amorphous indium gallium zinc oxide with an atomic ratio of In:Ga:Zn = 2:1:2, O atom (bonded to 3 In and 1 Zn; 3.16 Å from the defect) at interstitial H (charge -1; as H on metal; nearest metals In at 1.8 Å, In at 2.0 Å, Zn at 2.4 Å, Zn at 2.7 Å and In at 3.2 Å) by LAK on r2SCAN geometries (remark: such values missed their lab check; a learned potential made the glass; usually not the lowest form at this charge) => ¹⁷O quadrupolar coupling constant C_Q 1.49 MHz
amorphous indium gallium zinc oxide with an atomic ratio of In:Ga:Zn = 3:1:1, O atom (bonded to 2 In and 1 Ga; to 2 In and 2 Ga without the defect; 2.94 Å from the defect) at interstitial H (charge -1; as a hydroxyl; nearest metals Ga at 2.5 Å, In at 2.7 Å, Ga at 2.7 Å, In at 2.9 Å and Ga at 3.1 Å) by HSE06 on r2SCAN geometries (remark: such values missed their lab check; a learned potential made the glass; it may ionize in a larger cell; metals trap two of the electrons, and in HSE06 such forms are almost never as stable as charge +1; includes a lasting rearrangement of the glass) => ¹⁷O quadrupolar coupling constant C_Q 3.62 MHz
amorphous indium gallium zinc oxide with an atomic ratio of In:Ga:Zn = 2:1:3, O atom (bonded to 1 In, 1 Ga and 1 Zn at 1.82 to 2.08 Å), quenched sample no. 4, free of defects by r2SCAN with semicore states (remark: such values missed their lab check; a learned potential made the glass) => ¹⁷O quadrupolar coupling constant C_Q 4.82 MHz
amorphous ternary oxide containing indium and gallium in a mole ratio of 1 to 2, O atom (bonded to 3 In and 1 Ga; 3.94 Å from the defect) at interstitial H (charge +1; as a hydroxyl; nearest metals Ga at 2.3 Å, In at 2.7 Å, Ga at 3.1 Å, In at 3.3 Å and Ga at 3.3 Å) by DFT (r2SCAN) (remark: such values missed their lab check; a learned potential made the glass) => ¹⁷O quadrupolar coupling constant C_Q 3.58 MHz, ηQ 0.23
amorphous ternary oxide containing gallium and zinc in a mole ratio of 1 to 1, O atom (bonded to 1 Ga and 3 Zn; 3.50 Å from the defect) at an O vacancy (charge +2; the missing O was bonded to 2 Ga and 1 Zn; nearest metals Ga at 2.0 Å, Ga at 2.1 Å, Zn at 2.5 Å, Ga at 3.3 Å and Ga at 3.4 Å) by LAK on r2SCAN geometries (remark: such values missed their lab check; a learned potential made the glass) => ¹⁷O quadrupolar coupling constant C_Q 1.35 MHz
amorphous indium gallium zinc oxide with an atomic ratio of In:Ga:Zn = 1:2:1, O atom (bonded to 1 In and 2 Ga; 2.96 Å from the defect) at an O vacancy holding one H (charge -1; as H on metal; the missing O was bonded to 1 In and 2 Ga; nearest metals Ga at 1.9 Å, Ga at 1.9 Å, Zn at 3.0 Å, Ga at 3.1 Å and Ga at 3.2 Å) by DFT (r2SCAN) (remark: such values missed their lab check; a learned potential made the glass; it may ionize in a larger cell; metals trap two of the electrons, and in HSE06 such forms are almost never as stable as charge +1; includes a lasting rearrangement of the glass) => ¹⁷O quadrupolar coupling constant C_Q 6.06 MHz, ηQ 0.35
amorphous In-Ga-Zn oxide (In:Ga:Zn = 10:1:1), O atom (bonded to 3 In at 2.06 to 2.12 Å) (the higher in coupling of 2 such), defect-free, quenched sample 6 by LAK on r2SCAN geometries (remark: such values missed their lab check; a learned potential made the glass) => ¹⁷O quadrupolar coupling constant C_Q 4.46 MHz
amorphous ternary oxide containing gallium and zinc in a mole ratio of 1 to 2, O atom (bonded to 2 Ga and 1 Zn; 3.05 Å from the defect) at an O vacancy (charge +2; the missing O was bonded to 3 Zn; nearest metals Zn at 1.8 Å, Zn at 1.9 Å, Ga at 3.0 Å, Ga at 3.1 Å and Ga at 3.2 Å) by LAK on r2SCAN geometries (remark: such values missed their lab check; a learned potential made the glass; includes a lasting rearrangement of the glass) => ¹⁷O quadrupolar coupling constant C_Q 5.25 MHz
amorphous ternary oxide containing indium and zinc in a mole ratio of 1 to 2, O atom (bonded to 2 In and 1 Zn; 3.92 Å from the defect) at an O vacancy (charge +2; the missing O was bonded to 3 In and 1 Zn; nearest metals In at 2.2 Å, Zn at 2.2 Å, In at 2.5 Å, In at 2.5 Å and Zn at 3.2 Å) by LAK on r2SCAN geometries (remark: such values missed their lab check; a learned potential made the glass; includes a lasting rearrangement of the glass) => ¹⁷O quadrupolar coupling constant C_Q 4.25 MHz
amorphous ternary oxide containing indium and gallium in a mole ratio of 3 to 1, O atom (bonded to 3 In and 1 Ga; 2.66 Å from the defect) at an O vacancy holding two H (charge 0; as two H on metals; the missing O was bonded to 4 In; nearest metals In at 2.2 Å, In at 2.2 Å, In at 2.2 Å, In at 2.4 Å and In at 3.7 Å) by DFT (r2SCAN) (remark: such values missed their lab check; a learned potential made the glass) => ¹⁷O quadrupolar coupling constant C_Q 2.64 MHz, ηQ 0.41
amorphous In-Zn oxide (In:Zn = 1:3), O atom (bonded to 4 Zn at 1.92 to 2.19 Å), defect-free, quenched sample 6 by LAK on r2SCAN geometries (remark: such values missed their lab check; a learned potential made the glass) => ¹⁷O quadrupolar coupling constant C_Q 3.27 MHz
amorphous ternary oxide containing indium and zinc in a mole ratio of 2 to 1, O atom (bonded to 2 In and 1 Zn; 3.36 Å from the defect) at interstitial H (charge +1; as a hydroxyl; nearest metals Zn at 2.3 Å, Zn at 2.4 Å, In at 2.7 Å, Zn at 2.9 Å and In at 2.9 Å) by DFT (r2SCAN) (remark: such values missed their lab check; a learned potential made the glass) => ¹⁷O quadrupolar coupling constant C_Q 5.20 MHz, ηQ 0.63